{"compound": "reaction Ni(CH2CHCH2)(Cp)* → Ni(CH2CCH2)(Cp)* + H* on Si-terminated NiSi2(111) precovered with 2.6 N(CH3)2 per nm²", "system": "in-plane cell area 1.15 nm²", "method": "RPBE//rev-vdW-DF2", "transition-state energy referenced to the vapor-phase reactant [eV]": 2.47}
{"compound": "reaction AlCl* → Al* + Cl* on Al-terminated D023-ZrAl3(110)", "method": "rev-vdW-DF2", "remark": "this method missed its lab check", "Ea from the adsorbed reactant [eV]": 0.27, "transition-state energy referenced to the vapor-phase reactant [eV]": -1.59}
{"compound": "amorphous In-Ga-Zn oxide (In:Ga:Zn = 5:1:3)", "system": "O atom (neighbours Zn at 2.02 Å (which has 5 O), In at 2.03 Å (5 O), In at 2.05 Å (6 O)), defect-free, quenched sample 5, 1 eV broadening, energy scale calibrated to ZnO's measured peak", "method": "LAK with a full core hole on r2SCAN geometries", "remark": "such values missed their lab check; a learned potential made the glass", "photon energy at which the O K-edge absorption cross section first reaches 0.25 Mb [eV]": 531.29, "intensity-weighted mean energy of the O K-edge absorption (528–548 eV) [eV]": 538.22, "X-ray absorption peak energy Ep (O K edge, 1st of 3 peaks) [eV]": 532.8, "energy of the 2nd of 3 peaks in the O K-edge XANES [eV]": 536.3, "energy of the 3rd of 3 peaks in the O K-edge XAS spectrum [eV]": 539.7}
{"compound": "wurtzite GaN", "space_group": "No. 186", "system": "(F_N–F_N) defect complex, charge +1, spin 1/2, about C1 symmetry, nucleus: Ga with 1 F at 1.88 Å, 2 N at 1.92 to 1.93 Å and 1 Ga at 2.51 Å, 3.19 Å from the atom with the most spin", "method": "DD-PBE0 on HSE06 geometries", "remark": "this charge is never the stable one; the isotropic part lacks core polarization", "⁶⁹Ga isotropic hyperfine coupling [MHz]": 1072, "⁶⁹Ga anisotropic hyperfine parameter b (A∥ = a + 2b) [MHz]": 45.5}
{"compound": "HfO2 in the antipolar Pbca structure, dual-substituted on the cation sublattice with 6.25% Al and 3.12% Mo", "system": "zero pressure, one Hf29Al2MoO64 SQS", "method": "r²SCAN", "remark": "not checked against measurements", "calculated energy band gap (counting any defect levels) [eV]": 2.27}
{"compound": "a-Si3N4 (4.3 F nm⁻², 4.3 NH nm⁻²)", "system": "etch step (*N)2SiF2 + H(g) → (*N)SiHF2 + *N• (H• breaking the Si-N back bond, from the Si side; once the site has reacted with 1 HF), 1.16 nm² cell, site where one silicon atom initially has bonds of 1.58 and 1.58 Å to fluorine and 1.72 and 1.74 Å to nitrogen and loses the 1.74 Å bond", "method": "RPBE//r2SCAN+rVV10", "remark": "not checked against measurements; its edge-sharing tetrahedra may be unusually reactive; one patch of a glass that a learned potential made; one site of one small amorphous model; the surface is metastable, as it has a lower form", "product energy relative to the separated reactants [eV]": -0.11}
{"compound": "amorphous HfO2 on amorphous InGa3Zn2O8", "system": "Hf atom (bonded to 5 O at 1.94 to 2.41 Å and 1 F at 1.99 Å; bonded to the added F; 0.6 Å into the amorphous HfO2 from the interface) at an O vacancy with added F (charge +1; 1.1 Å into the amorphous InGa3Zn2O8 from the interface) in a stack", "method": "PBEsol ΔSCF on HSE06 geometries", "remark": "atoms' shifts narrowly missed their lab check; one small model of the interface; includes a wider rearrangement of the stack; the frozen core made Hf's shifts 21% too large in test molecules", "ΔBE(Hf 4f) vs. the interior mean of defect-free amorphous HfO2 [eV]": 0.26, "Hf 4f binding energy shift due to initial-state effects, relative to the line averaged over the interior of the amorphous HfO2 before the defect is introduced [eV]": 0.15, "core-hole relaxation contribution to the Hf 4f chemical shift vs. the defect-free a-HfO2 interior average [eV]": 0.11}
{"compound": "free-standing 6-cation-layer film of hexagonal P-3m1 La2O3 with (0001) faces", "system": "indexed on a 3.9 × 3.9 × 6.1 Å cell, 2×2 cell, bare, doped with 1 Hf for La and 1 N for O per 53 Å² cell, dopants in the second cation layer", "method": "r2SCAN+rVV10", "remark": "not checked against measurements; the k-mesh can miss a band edge", "ionization energy of the surface near the dopants [eV]": 4.76, "IP (far surface) [eV]": 4.62, "dopant-side electron affinity [eV]": 1.57, "EEA at the face opposite the dopant side [eV]": 1.42, "calculated energy band gap (counting any surface states) [eV]": 3.20}